DFT results

With r2SCAN meta-GGA, we obtain for Ga2NTi4 in P4/mmm a bulk modulus of 148 GPa.
With r2SCAN meta-GGA, we obtain for NbW9 in P-1 a bulk modulus of 304 GPa.
Calculations on IInMgO6 in P321 with r²SCAN+rVV10 yield a bulk modulus of 152 GPa.
Calculations on BiHf2O8Sc in P2 with r2SCAN meta-GGA yield a bulk modulus of 167 GPa.
Calculations on CuNaS in P63/mmc with r2SCAN meta-GGA yield a bulk modulus of 52 GPa.
With r2SCAN meta-GGA, we obtain for B4Ti3W2 in Immm a bulk modulus of 256 GPa.
With DFT (PBEsol), we obtain for Co3GaC in Pm-3m a bulk modulus of 256 GPa.
Calculations on BrLa5P4 in I4/m with r²SCAN+rVV10 yield a bulk modulus of 74 GPa.
With r2SCAN meta-GGA, we obtain for Ta3MoNi2B4 in Cm a bulk modulus of 295 GPa.
With DFT (PBEsol), we obtain for CaCu2O4 in I41/a a bulk modulus of 127 GPa.
With r2SCAN meta-GGA, we obtain for MgO4V3 in I4/mmm a bulk modulus of 187 GPa.
Calculations on C6F2LiTa6 in P-4m2 with r2SCAN meta-GGA yield a bulk modulus of 213 GPa.
With r²SCAN+rVV10, we obtain for O3Te in Pnma a bulk modulus of 123 GPa.
With r2SCAN meta-GGA, we obtain for ReW9 in P4/mmm a bulk modulus of 327 GPa.
Calculations on MgN3Ta4 in R-3m with r2SCAN meta-GGA yield a bulk modulus of 258 GPa.
With r2SCAN meta-GGA, we obtain for SrGe2As2 in P42mc a bulk modulus of 51 GPa.